formula; symmetry; system; theory; remark; calculated energy band gap [eV]
NbAu2; P6/mmm, #191; at 12 GPa; LDA; -; 0.00
SrGdO4; Cm, #8; -; HSE06; doubtful: the cells may be in different spin or electronic states, so their differences needn't come from the stated change; 2.02
InB4NSb4; R3m, #160; -; PBEsol; -; 0.00
Mg3HgS4; P-43m, #215; at 1 GPa; r²SCAN+D4; -; 2.48
IrNiIn4; P4/mmm, #123; on the lattice of IrNiSn4; LDA; -; 0.00
Zn4Pb2Se4TeS; Cm, #8; on the lattice of Zn4Hg2Se4TeS; r²SCANh; -; 0.92
SmNi2P2; Fmmm, #69; +2% biaxial strain in the (001) plane; HSE03; -; 0.00
SrGeP2O8; C2/m, #12; +0.5% uniaxial strain along [010]; HSE06; -; 6.41